Computed values

Calculations on Al-terminated NiAl(100) with O at the transition state for inward diffusion (1.5 O/nm², most stable subsurface site at depth ≤ 2.15 Å ↔ most stable site at depth 2.15–4.3 Å) with rev-vdW-DF2 yield a lower frequency of the two O modes orthogonal to the reaction coordinate in a rigid host of 326 1/cm and a vibrational wavenumber of O in the frozen host (upper of two modes normal to the path) of 807 1/cm.
With r2SCAN meta-GGA, we obtain for an excess oxygen atom in a-Ta39Al14N47 (in one cell, at the most stable site, with nearby atoms Al 1.78, Al 1.81, Ta 2.18, Ta 2.29 Å away) (remark: a most stable site has a host atom moved to another place, and a lower one may have been missed; a learned potential made the glass) a vibrational frequency ν_min of O (lowest of 3 modes, fixed host) of 400 1/cm, a median of the three oxygen vibration frequencies in the frozen-host approximation of 476 1/cm and a highest of the three O vibrational frequencies with host atoms fixed of 662 1/cm.